Simulation summary

DFT-HSE06 run on hexagonal Mn₅Rh (P6̄2m, #189), (101̄0) facet, film 15.1 angstroms in thickness finished: computed band-gap energy = 0.00 eV
DFT-HSE06 run on perovskite Ti₃AlC finished: computed band-gap energy = 0.00 eV